Crystal  Space group  Case  Theory  Remark  Result
WSi2  -  step along [3-31] on the (110) surface, C11b structure, unreconstructed, one layer high, from the vicinal (4 3 -3) surface with terraces 7.9 Å wide, mean over the Si atoms with 8 neighbours within 3.13 Å  DFT (PBEsol)  -  outward relaxation perpendicular to the vicinal surface relative to the bulk-terminated position 0.01 Å; mean signed deviation of bond lengths from their bulk values -0.3 %
SiC(110) slab  F-43m  18.5 Å thick slab, relaxed (1×1) surface cell, cleaved between planes 1.54 Å apart, both surfaces terminated by Si and C, topmost C atom  r2SCAN meta-GGA  -  outward displacement from the ideal bulk position -0.01 Å; in-plane displacement from the bulk position 0.04 Å; net Bader charge -2.63 e; d_min(C-Si) 1.771 Å
Rh  Fm-3m  step edge parallel to [010] between (100) terraces, Rh atom coordinated by 9 atoms within 3.20 Å, non-reconstructed (401) vicinal with single-height steps separating terraces of width 7.5 Å  DFT (PBEsol)  -  outward relaxation perpendicular to the vicinal surface relative to the bulk-terminated position -0.02 Å; mean signed deviation of bond lengths from their bulk values -0.7 %; centre of the occupied d band (εd − EF) -2.59 eV
NaCl  Fm-3m  (210) surface, 16.3 Å slab, relaxed in the 1×1 cell, cut between atomic planes 1.25 Å apart, with Na and Cl outermost on both sides, for the Na atom 1.40 Å below the outermost atom  r2SCAN meta-GGA  -  outward displacement from the ideal bulk position -0.10 Å; in-plane displacement from the bulk position 0.08 Å; net Bader charge 0.88 e; d_min(Na-Cl) 2.697 Å
BaTiO3(100) slab  P4mm  tetragonal perovskite structure, 15.9 Å slab, relaxed in the 1×1 cell, cut between atomic planes 1.99 Å apart, with Ti and O outermost on one side and Ba and O on the other, on the side cut with Ti and O outermost, for the O atom 2.02 Å below the outermost atom  r2SCAN meta-GGA  in r2SCAN the structure is unstable, or nearly so, even before it's strained; may depend on the slab's thickness  outward displacement from the ideal bulk position 0.01 Å; in-plane displacement from the bulk position 0.03 Å; net Bader charge -1.27 e; d_min(O-Ti) 1.867 Å
Mo  Im-3m  step edge parallel to [1-11] between (110) terraces, Mo atom coordinated by 12 atoms within 3.25 Å, non-reconstructed (3 2 -1) vicinal with single-height steps separating terraces of width 6.4 Å  DFT (PBEsol)  -  outward relaxation perpendicular to the vicinal surface relative to the bulk-terminated position 0.04 Å; mean signed deviation of bond lengths from their bulk values -0.7 %; centre of the occupied d band (εd − EF) -2.54 eV
RuAl  Pm-3m  step running parallel to [011] on Al-terminated (100) terraces, unreconstructed, one layer high, from the vicinal (5 -1 1) surface with terraces 10.5 Å wide, third lowest-energy edge termination in PBEsol at midway chemical potentials, whose least coordinated atom is Al with 7 neighbours, with 1 fewer Al atom per period than the crystal and its terraces would have, for the Al atom with 7 neighbours within 3.09 Å  DFT (PBEsol)  -  outward relaxation perpendicular to the vicinal surface relative to the bulk-terminated position -0.14 Å; mean signed deviation of bond lengths from their bulk values -3.1 %
Be(01-12) slab  P63/mmc  slab thickness 15.8 Å, relaxed 1×1 surface cell, interlayer spacing at the cut 0.44 Å, Be at a depth of 1.20 Å from the outermost atom  r2SCAN meta-GGA  -  outward displacement from the ideal bulk position 0.05 Å; in-plane displacement from the bulk position 0.02 Å; shortest Be-Be interatomic distance 2.173 Å
NiSi2  -  close-packed A-step edge (square microfacet) on the (111) face, C1 (fluorite) structure, non-reconstructed stepped (113) surface, whole Si-Ni-Si sandwich outermost, one-layer steps between 5.5 Å terraces, energetically second most favourable edge in PBEsol halfway between the chemical potential limits, edge coordination down to 5 at Si, surplus of 1 Si per step period over crystal and terraces, for the Si of coordination number 5 within a radius of 2.80 Å  DFT (PBEsol)  -  outward relaxation perpendicular to the vicinal surface relative to the bulk-terminated position -0.19 Å; mean signed deviation of bond lengths from their bulk values -2.6 %
HfSi2(010) slab  Cmcm  C49 structure, axes c < a < b, 21.9 Å slab, relaxed in the 1×1 cell, cut between atomic planes 1.55 Å apart, with Si outermost on both sides, for the Hf atom 0.56 Å below the outermost atom  r2SCAN meta-GGA  -  outward displacement from the ideal bulk position -0.02 Å; in-plane displacement from the bulk position 0.00 Å; net Bader charge 1.35 e; d_min(Hf-Si) 2.64 Å
RuSi  Pm-3m  (111) surface, 16.8 Å slab, relaxed in the 1×1 cell, cut between atomic planes 0.84 Å apart, with Ru outermost on one side and Si on the other, on the side cut with Si outermost, for the outermost Si atom  r2SCAN meta-GGA  -  outward displacement from the ideal bulk position -0.09 Å; in-plane displacement from the bulk position 0.00 Å; net Bader charge 0.46 e; d_min(Si-Ru) 2.482 Å
TaAl3  I4/mmm  (110) surface, D022 structure, 16.3 Å slab, relaxed in the 1×1 cell, cut between atomic planes 1.36 Å apart, with Al outermost on one side and Ta and Al on the other, on the side cut with Ta and Al outermost, for the Ta atom 1.17 Å below the outermost atom  r2SCAN meta-GGA  -  outward displacement from the ideal bulk position -1.14 Å; in-plane displacement from the bulk position 2.52 Å; net Bader charge -0.74 e; d_min(Ta-Al) 2.713 Å
MgF2(100) slab  P42/mnm  rutile-type, Mg atom 0.96 Å beneath the top atom of a 18.4 Å slab with two fluorine-terminated surfaces, cut across a 0.49 Å interlayer gap, geometry optimized in the 1×1 cell  r2SCAN meta-GGA  -  outward displacement from the ideal bulk position 0.02 Å; in-plane displacement from the bulk position 0.06 Å; net Bader charge 1.72 e; d_min(Mg-F) 1.896 Å
CaF2(211) slab  Fm-3m  fluorite, relaxed 1×1 slab, thickness 15.5 Å, interlayer spacing at the cut 1.11 Å, mixed Ca–F termination on both faces, F at a depth of 1.02 Å from the outermost atom  r2SCAN meta-GGA  may depend on the slab's thickness  outward displacement from the ideal bulk position 0.02 Å; in-plane displacement from the bulk position 0.18 Å; net Bader charge -0.85 e; d_min(F-Ca) 2.274 Å
NiAl  Pm-3m  step edge parallel to [001] between (110) terraces, stepped (320) surface, 10.1 Å terraces separated by unreconstructed monolayer-high steps, edge termination favored by PBEsol at the middle of the chemical potential range, least coordinated site Al with 8 neighbors, 0.5 Al atoms per period above the bulk-plus-terrace count, evaluated for the Al atom having 8 neighbors in a 2.98 Å radius  DFT (PBEsol)  -  outward relaxation perpendicular to the vicinal surface relative to the bulk-terminated position -0.04 Å; mean signed deviation of bond lengths from their bulk values -1.1 %
MoSi2  -  step edge parallel to [1-10] between (110) terraces, C11b structure, unreconstructed, one layer high, from the vicinal (1 1 -1) surface with terraces 7.8 Å wide, lowest-energy edge termination in PBEsol at midway chemical potentials, whose least coordinated atom is Si with 5 neighbours, with 1 more Si atom per period than the crystal and its terraces would have, for the Si atom with 5 neighbours within 3.13 Å  DFT (PBEsol)  -  outward relaxation perpendicular to the vicinal surface relative to the bulk-terminated position -0.21 Å; mean signed deviation of bond lengths from their bulk values -1.8 %
Al  Fm-3m  B step edge (close-packed, triangular microfacet) on the (111) face, Al atom coordinated by 7 atoms within 3.41 Å, non-reconstructed (331) vicinal with single-height steps separating terraces of width 5.7 Å  DFT (PBEsol)  -  outward relaxation perpendicular to the vicinal surface relative to the bulk-terminated position -0.09 Å; mean signed deviation of bond lengths from their bulk values -1.4 %
InAs(110) slab  F-43m  19.4 Å thick slab, relaxed (1×1) surface cell, cleaved between planes 2.16 Å apart, both surfaces terminated by In and As, topmost As atom  r2SCAN meta-GGA  -  outward displacement from the ideal bulk position 0.26 Å; in-plane displacement from the bulk position 0.18 Å; net Bader charge -0.68 e; d_min(As-In) 2.616 Å
PbTe(100) slab  Fm-3m  16.3 Å thick slab, relaxed (1×1) surface cell, cleaved between planes 3.27 Å apart, both surfaces terminated by Pb and Te, topmost Te atom  r2SCAN meta-GGA  -  outward displacement from the ideal bulk position -0.02 Å; in-plane displacement from the bulk position 0.00 Å; net Bader charge -0.77 e; d_min(Te-Pb) 3.144 Å
TiN(311) slab  Fm-3m  15.3 Å slab, relaxed (1×1) cell, cleaved between planes 0.64 Å apart, N- and Ti-terminated faces, topmost Ti atom of the Ti-terminated face  r2SCAN meta-GGA  r2SCAN probably overstates the clean faces' magnetism  outward displacement from the ideal bulk position -0.18 Å; in-plane displacement from the bulk position 0.09 Å; net Bader charge 1.23 e; d_min(Ti-N) 1.986 Å; local magnetic moment 0.49 μB
AuAl2(100) slab  Fm-3m  fluorite-type structure, 18.0 Å slab, relaxed in the 1×1 cell, cut between atomic planes 1.50 Å apart, with Al outermost on one side and Au on the other, on the side cut with Au outermost, for the outermost Au atom  r2SCAN meta-GGA  -  outward displacement from the ideal bulk position -0.20 Å; in-plane displacement from the bulk position 0.00 Å; net Bader charge -1.84 e; d_min(Au-Al) 2.494 Å
Ir  Fm-3m  B step edge (close-packed, triangular microfacet) on the (111) face, average over 9-fold coordinated Ir atoms (neighbors within 3.25 Å) on the stepped (553) surface with 10.2 Å wide terraces and unreconstructed single-layer steps  DFT (PBEsol)  -  outward relaxation perpendicular to the vicinal surface relative to the bulk-terminated position -0.07 Å; mean signed deviation of bond lengths from their bulk values -1.1 %; centre of the occupied d band (εd − EF) -3.24 eV
TiSi2  Fddd  (011) surface, C54 structure, axes b < a < c, 16.7 Å slab, relaxed in the 1×1 cell, cut between atomic planes 2.08 Å apart, with Ti and Si outermost on both sides, for the Si atom 2.06 Å below the outermost atom  r2SCAN meta-GGA  r2SCAN probably overstates the clean faces' magnetism  outward displacement from the ideal bulk position -0.04 Å; in-plane displacement from the bulk position 0.03 Å; net Bader charge -0.60 e; shortest Si-Si interatomic distance 2.505 Å
NbC(100) slab  Fm-3m  slab thickness 15.7 Å, 1×1 surface unit cell, geometry optimized, interplanar distance at the cut 2.24 Å, mixed Nb/C termination on both faces, Nb at depth 2.33 Å from the uppermost atom  r2SCAN meta-GGA  -  outward displacement from the ideal bulk position -0.08 Å; in-plane displacement from the bulk position 0.00 Å; net Bader charge 1.74 e; d_min(Nb-C) 2.193 Å